{"formula": "a 5-layer stack of WS2 in AbA BcB CaC AbA BaB stacking", "case": "sites lettered from the bottom, anions in capitals", "xc": "r2SCAN+rVV10", "lattice constant (fixed at the lone layer's) [Å]": 3.173}
{"formula": "aqueous cleavage of the Si-N bond of SiH-NH at a corner of the cage Si4(NH)6, whose other corners bear H (a cluster model of silicon nitride) by water", "case": "alt. to lowest path found, direct mechanism with no adduct intermediate, pure H₂O, 3 additional explicit H₂O", "xc": "ωB97M-V/SMD//B3LYP-D4", "remark": "this method missed its lab check; ωB97M-V's Si-N barriers are far below those from measured etch rates", "Gibbs energy barrier at 25 °C (largest rise from the reactants or any minimum reached first) [kJ/mol]": 81.5}